Simulation summary

DFT-LDA run on AlGa₂In₃N₆ (P3m1) finished: calculated band gap = 0.24 eV